{"formula": "TiO2 (anatase, 8 f.u. cell, 3 Hf in place of Ti)", "case": "one quasi-random cell, stress-free, space group P2", "xc": "r²SCAN+rVV10", "remark": "not checked against measurements", "average distance from Hf to its bonded neighbors [Å]": 2.057, "minimum bond length around Hf [Å]": 2.032, "ECoN(Hf)": 6, "maximum atomic displacement of Hf relative to its ideal position [Å]": 0.07, "average distance from Ti to its bonded neighbors [Å]": 1.955, "minimum bond length around Ti [Å]": 1.904}
{"formula": "180° domain wall of (110) orientation in HfO2 in its polar orthorhombic Pca2_1 structure", "case": "with the tetragonal pattern kept and the polar layers in register", "xc": "r²SCAN+rVV10", "average bond length of Hf in the domain interior [Å]": 2.143, "d_mean(Hf) at the domain wall [Å]": 2.169, "mean bond length lav of Hf at the top of the barrier to domain-wall motion [Å]": 2.187}
{"formula": "TiO2 (anatase, 8 f.u. cell, 4 Hf in place of Ti)", "case": "one quasi-random cell, stress-free, space group P21", "xc": "r²SCAN+rVV10", "remark": "not checked against measurements", "average distance from Hf to its bonded neighbors [Å]": 2.058, "minimum bond length around Hf [Å]": 2.010, "ECoN(Hf)": 5.9, "maximum atomic displacement of Hf relative to its ideal position [Å]": 0.12, "average distance from Ti to its bonded neighbors [Å]": 1.961, "minimum bond length around Ti [Å]": 1.901}
{"formula": "180° domain wall of (010) orientation in Hf0.821Ti0.179O2 in its polar orthorhombic Pca2_1 structure", "case": "with the tetragonal pattern reversed and the polar layers in register, which is locally Pbca, one random arrangement of 168 sites", "xc": "r²SCAN+rVV10", "average bond length of Hf in the domain interior [Å]": 2.140, "average bond length of Ti in the domain interior [Å]": 2.056, "d_mean(Hf) at the domain wall [Å]": 2.140}
{"formula": "the 180° domain wall on (100) in polar orthorhombic (Pca21) Hf0.75Zr0.25O2", "case": "with the tetragonal pattern kept and the polar layers shifted by half a cell, cations ordered with one Zr in each 12-atom cell", "xc": "r²SCAN+rVV10", "average bond length of Hf in the domain interior [Å]": 2.144, "average bond length of Zr in the domain interior [Å]": 2.159, "d_mean(Hf) at the domain wall [Å]": 2.154, "d_mean(Zr) at the domain wall [Å]": 2.171, "mean bond length lav of Zr at the top of the barrier to domain-wall motion [Å]": 2.159, "mean bond length lav of Hf at the top of the barrier to domain-wall motion [Å]": 2.138}
{"formula": "180° domain wall of (010) orientation in Hf0.917La0.042Ta0.042O2 in its polar orthorhombic Pca2_1 structure", "case": "with the tetragonal pattern kept and the polar layers in register, one random arrangement of 216 sites", "xc": "r²SCAN+rVV10", "average bond length of Hf in the domain interior [Å]": 2.148, "average bond length of La in the domain interior [Å]": 2.382, "average bond length of Ta in the domain interior [Å]": 2.067, "d_mean(Hf) at the domain wall [Å]": 2.138, "d_mean(Ta) at the domain wall [Å]": 2.002}
{"formula": "the 180° domain wall on (110) in polar orthorhombic (Pca21) Hf0.5Zr0.5O2", "case": "with the tetragonal pattern reversed and the polar layers in register, cations ordered in planes that alternate along a", "xc": "r²SCAN+rVV10", "average bond length of Hf in the domain interior [Å]": 2.144, "average bond length of Zr in the domain interior [Å]": 2.159, "d_mean(Zr) at the domain wall [Å]": 2.164, "d_mean(Hf) at the domain wall [Å]": 2.141, "mean bond length lav of Zr at the top of the barrier to domain-wall motion [Å]": 2.165, "mean bond length lav of Hf at the top of the barrier to domain-wall motion [Å]": 2.137}
{"formula": "180° domain wall of (010) orientation in Hf0.982Si0.018O2 in its polar orthorhombic Pca2_1 structure", "case": "with the tetragonal pattern reversed and the polar layers in register, which is locally Pbca, one random arrangement of 168 sites", "xc": "r²SCAN+rVV10", "average bond length of Hf in the domain interior [Å]": 2.143, "average bond length of Si in the domain interior [Å]": 1.858, "d_mean(Hf) at the domain wall [Å]": 2.143}